Calculated properties

crystal; space group; case; method; remark; result
Ca/Ta co-substituted Pca2₁ Hf0.5Zr0.5O2 (Ca on 6.25% of cation sites, Ta on 12.5% of cation sites); -; stress-free, one quasi-random Hf13Zr13Ta4Ca2O64 cell; LDA; not checked against measurements; orientationally averaged ε∞ 5.37
Si; -; pair made of substitutional Au and the vanadium interstitial, charge +1, spin 1/2, about C2v symmetry, nucleus: Si with 4 Si at 2.36 to 2.37 Å, 4.73 Å from the atom with the most spin, mean of 2 alike; HSE06; "the ground state is unsure; may be spin-contaminated; the isotropic part lacks core polarization"; "weakest principal silicon-29 hyperfine coupling 16.2 MHz; ²⁹Si A-tensor principal component of second-largest magnitude 18.3 MHz; largest-magnitude principal value of the ²⁹Si hyperfine tensor 30.0 MHz"
BaTiO3 perovskite (2 N_O + 1 O vacancy per 8 f.u.); -; lowest arrangement found, stress-free, space group P1; HSE06 on r2SCAN+rVV10 geometries; not checked against measurements; theoretical band-gap energy 2.96 eV
gaseous SbCl3(PMe3); -; name: trichloro(trimethylphosphine)antimony; ωB97X-D3(BJ); -; E_ZPE 3.247 eV
gaseous Ga(CH2Ph)Cl2; -; name: (benzyl)dichlorogallium; binary-encounter-Bethe (BEB) theory on G0W0 levels//ωB97X-D3(BJ); this method missed its lab check; maximum total electron ionization cross section σ_max 25.9 Å²
2H-WS2:Fe (P63/mmc, [Fe] = 7.7×10²⁰ cm⁻³, 4.17% of W sites); -; bulk layered crystal, periodic array of neutral dopants, at the undoped r2SCAN+rVV10 lattice, site symmetry -6m2, no spin-orbit coupling; LAK on r2SCAN+rVV10 geometries; "not checked against measurements; another form is close in energy, and other methods may prefer it; the valence band edge is ill-defined"; "majority-spin Fe d level center in the VB relative to the VBM -0.48 eV; bottom of the majority-spin Fe d level in the valence band (above the valence band edge) -0.52 eV; top of the Fe d level in the VB, majority spin, relative to the VBM -0.42 eV; majority-spin Fe d-level occupancy in the VB 100 %; share on Fe of the majority-spin Fe d level in the valence band 27 %"
unsupported (101) nanosheet comprising 6 cationic layers of t-HfO2 (P42/nmc); -; indexed on a 3.6 × 3.6 × 5.2 Å cell, bare, doped with 2 In for Hf and 1 O vacancy per 45 Å² cell, dopants in the outermost cation layer; PBEsol on r2SCAN+rVV10 geometries; "the same calculation in r2SCAN+rVV10 missed its lab check; includes the doped film's leaving its phase; the doped film is only metastable with the dopants in the middle; includes a rearrangement of a face with the dopants in the middle"; E_seg(In) vs. slab center, negative means segregation is favored -1.030 eV per In
polar orthorhombic (Pca21) HfO2 with Ce on 6.25% of the cation sites; -; (001) film at +3% biaxial strain, one quasi-random Hf30Ce2O64 cell, uniform polarization reversal with the polar and spacer layers swapping roles; r2SCAN; not checked against measurements; "energy barrier to polarisation reversal, ΔEb 2.1 meV per formula unit; energy offset of the reversed-polarization state from the starting state, without dopant migration 0.0 meV per formula unit; half of the polarisation reversal 2P_s along the c-axis 34.8 μC/cm²"
AlAs; F-43m; Be on Al's site at the Al core of the 30° Shockley partial, Burgers vector 1/6⟨112⟩, line along ⟨110⟩, glide plane (111), core structure: glide set, with its core atoms paired along the line, one defect per 16.1 Å of line; HSE06 on r2SCAN geometries; "the same calculation in r2SCAN missed its lab check in Si; includes the potential of a charged line, which depends on the cell"; "dislocation binding energy with the Fermi level at the middle of the band gap, positive if attractive, defect charge -1 in the bulk and +1 at the dislocation core 0.76 eV; binding energy to the dislocation in charge state -1 (positive = attractive) -0.11 eV"
gas-phase formation of SiI2(CH3)2 and AlH(CH3)2 from SiHI2CH3 and Al(CH3)3 via ligand exchange; -; -; ωB97X-D3(BJ); -; "bond length r(Si–H) (reactant 1, reacting bond) 1.48 Å; Mayer bond index for the Si-H bond that reacts in the first reactant 0.94; Hirshfeld atomic charge on silicon in reactant 1 0.27 e; reacting Al-C bond distance in reactant 2 1.96 Å; MBO(Al–C) for the reacting bond in the second reactant 1.05; Hirshfeld charge at the Al center of the second reactant 0.59 e"
α-cristobalite SiO2(101) surface with 4.9 single silanol groups per nm²; -; "band of the bend of CH bonded to two C and Hf (mixed with the C-C stretch of CH bonded to two C and Hf; the highest in wavenumber of 5 such; 2 modes per cell) at the reacting site before the step O-Hf(C5H5)(OH)2* + H2O → O-Hf(OH)3* + CpH (earlier: HfCp(NMe2)3 binds at O-H and loses NMe2 as HNMe2, then H2O replaces the grafted group's NMe2 with OH, releasing HNMe2 (twice)), 1.6 nm² cell"; rev-vdW-DF2; not checked against measurements; surface-normal component of the infrared intensity per cell 1.0 km/mol
Al2O3(0001) (α phase, clean surface); -; intact adsorbed GaCl3, coverage 0.73 per nm²; r2SCAN on r2SCAN+rVV10 geometries; -; adsorption-induced vacuum level shift ΔE_vac (relative to the surface without adsorbate) 0.28 eV
amorphous In-Ga-Zn oxide (In:Ga:Zn = 2:1:3); -; "O atom (bonded to 2 In, 1 Ga and 1 Zn; 2.85 Å from the defect) at an O vacancy with two H 3.6 and 3.9 Å away (charge +2; as one H on metal and a hydroxyl; the missing O was bonded to 1 In and 3 Zn; the metals nearest to the vacant site are Zn at 1.7 Å, Zn at 2.2 Å, Zn at 2.2 Å, In at 2.5 Å and Zn at 3.0 Å)"; r2SCAN; "such values missed their lab check; a learned potential made the glass"; "¹⁷O quadrupolar coupling constant C_Q 1.38 MHz; quadrupolar asymmetry parameter ηQ 0.86"
reaction Ir(CH2CHCH2)(CO)3(g) + 19/2 O3(g) → Ir(s) + 6 CO2(g) + 2 H2(g) + 19/2 O2(g) + 1/2 H2O(g); -; -; RPBE//rev-vdW-DF2; this method missed its lab check, putting depositions too far uphill; "electronic reaction energy ΔEr -34.30 eV; thermodynamic driving force as ΔG of reaction at 200 °C, each gas at 1 bar -39.02 eV; thermodynamic driving force as ΔG of reaction at 300 °C, each gas at 1 bar -39.97 eV; thermodynamic driving force as ΔG of reaction at 400 °C, each gas at 1 bar -40.91 eV"
amorphous In-Ga-Zn oxide (In:Ga:Zn = 1:4:1); -; "O atom (of a hydroxyl; neighbours Zn at 1.99 Å (which has 4 O), Ga at 2.04 Å (5 O), Zn at 2.17 Å (4 O); H at 0.983 Å; 0.98 Å from the defect) at an O vacancy holding two H (charge +2; as one H on metal and a hydroxyl; the missing O was bonded to 1 In, 1 Ga and 1 Zn; nearest metals Ga at 2.1 Å, Zn at 2.2 Å, In at 2.7 Å, Ga at 2.8 Å and Zn at 3.1 Å)"; r2SCAN ΔSCF; "a learned potential made the glass; without the cell's charged background, about 0.2 eV higher per unit of positive charge"; core-electron binding energy shift ΔCEBE of O 1s from the O mean in the defect-free film 1.76 eV
clean Ge(001)-(2×1) surface; -; neutral S atom on Ge's site, 1.28 nm² cell; r2SCAN+rVV10; its electronic state is in doubt; mean S–host bond distance at a fourth-layer site between the dimer rows 2.55 Å
single Mg adatom on clean GaN(10-10); -; -; PBEsol; "the same calculation in r2SCAN+rVV10 missed its lab check on metal adatoms; the adatom is metastable, as it's lower once it enters or rearranges the surface"; adatom binding energy relative to the free atom (negative = bound) -1.656 eV
transition state of the gas-phase oxidative addition TaHCp2 + H2O → TaH2Cp2(OH); -; singlet path; ωB97X-D3(BJ); -; "d(O–H) of the breaking bond 1.30 Å; MBO(O–H) for the breaking bond 0.28; interatomic distance R(Ta-O) of the incipient bond 2.26 Å; Mayer bond order between the bond-forming Ta and O atoms 0.62; interatomic distance R(Ta-H) of the incipient bond 1.81 Å; Mayer bond order between the bond-forming Ta and H atoms 0.56"
amorphous Ga-Zn oxide (Ga:Zn = 1:5); -; "Zn atom (bonded to 4 O; 3.49 Å from the defect) at interstitial H (charge +1; as a hydroxyl; nearest metals Zn at 2.4 Å, Zn at 2.6 Å, Zn at 3.1 Å, Ga at 3.1 Å and Zn at 3.1 Å)"; r2SCAN; "not checked against measurements; a learned potential made the glass; without the cell's charged background, about 0.2 eV higher per unit of positive charge; with the core hole its sign may differ"; "initial-state Zn 1s binding energy relative to the average for zinc in the defect-free film 0.03 eV; initial-state Zn 1s core-level shift (CLS) from the same atom's binding energy in the pristine structure 0.00 eV"
reaction C2H2* → 2 CH* on Si/Ti-terminated C54-TiSi2(131) (axes a < b < c); -; -; RPBE//rev-vdW-DF2; not checked against measurements; energy of reaction with all species adsorbed separately 0.13 eV
the gas-phase protolysis AlH(CH3)2 + (CH3)3CNH2 → AlH((CH3)3CNH)(CH3) + CH4; -; -; transition-state theory with Eckart tunneling on CCSD(T)//ωB97X-D3(BJ); the same calculation in ωB97M-V missed its lab check on rates; "log10 k at 100 °C (high-pressure limit, k in cm³ molecule⁻¹ s⁻¹) -17.4; log10 k at 200 °C (high-pressure limit, k in cm³ molecule⁻¹ s⁻¹) -17.1; log10 k at 300 °C (high-pressure limit, k in cm³ molecule⁻¹ s⁻¹) -16.8; log10 k at 400 °C (high-pressure limit, k in cm³ molecule⁻¹ s⁻¹) -16.5"
GaP; -; Si(Ga)-Zn(Ga) pair, charge 0, atom: Zn with 4 P at 2.34 to 2.39 Å, part of the defect; PBEsol ΔSCF on r2SCAN geometries; "such values missed their lab check, which had only other elements; one k-point can split like atoms by about 0.3 eV"; Zn 2p core-level shift with respect to Zn_Ga in the -1 charge state 0.33 eV
hydroxyl-terminated MgO(111) with 13.1 bridging OH groups per square nanometer; -; "Si atom (in SiH2; bonded to 2 H, and to 2 O of the surface) of reacted SiH2Cl2 (split into SiH2 (on O) and 2 × Cl (with no bond to the surface)), coverage 1.09 per nm²"; PBEsol ΔSCF on r2SCAN+rVV10 geometries; "its lab check passed, but had no case like this; other products may be lower"; Si 2p3/2 BE (vs. E_vac of the adsorbate-free surface, one-point calibration to experiment) 104.62 eV
gaseous ZnMe(NMe2); -; name: (dimethylamido)(methyl)zinc; G0W0@ωB97X-D3(BJ)//ωB97X-D3(BJ); not checked against measurements; "EB of occupied level 14 (numbered from the HOMO, degenerate levels grouped) 21.8 eV; EB of occupied level 15 (numbered from the HOMO, degenerate levels grouped) 22.5 eV; EB of occupied level 16 (numbered from the HOMO, degenerate levels grouped) 26.9 eV"